Crystal, Space group, Case, Functional, Remark, Result
CsReCl6, No. 148, -, DFT-LDA, -, density of states within about 0.2 eV of the Fermi energy 0.628 states/eV per atom; degree of spin polarisation around E_F 98.63 %; maximum atom-resolved spin moment 1.329 μB
SnGe3O6, No. 146, -, r²SCAN+rVV10, -, volume per atom 14 Å³ per atom
NbVMo2B4, No. 38, "Al-for-B substitution (site 1 of 3), on 1 of 12 sublattice sites", GGA-PBEsol, -, energy of substitution 3.1 eV
(010) In5As2Sb3 surface, No. 8, thickness t = 4.5 Å, HSE, -, E_vac − E_CBM 3.5 eV
L12 Ni3Fe, -, "Rh-for-Ni substitution, on 1 of 24 sublattice sites", r²SCAN, doubtful, total spin magnetic moment of the cell 42.05 μB
(100) tetragonal perovskite cesium strontium chloride surface, -, thickness t = 3.9 Å, BLYP, -, valence band maximum below the vacuum level 5.6 eV
HgGaTeI, -, sheet, r²SCAN, doubtful, valence band maximum below the vacuum level 5.7 eV
(0001) Zn4Al3 surface, No. 176, thickness t = 9.2 Å, HSE, -, calculated E_gap 0.0 eV
A15 Mo3Al, -, "Ag-for-Mo substitution, on 1 of 24 sublattice sites", r²SCAN+SOC, -, density of states within about 0.4 eV of the Fermi energy 0.516 states/eV per atom
Ba2LaRhO6, No. 225, -, BLYP, doubtful: it includes the strain energy of another functional's geometry, ΔE_f -2.4 eV per atom
CaCu2Al, No. 160, -, GGA-PBEsol, -, ΔE_f -0.2 eV per atom
(110) Ru2NiAl2 surface, No. 107, thickness t = 6.2 Å, MVS, -, density of states within about 0.2 eV of the Fermi energy 1.079 states/eV per atom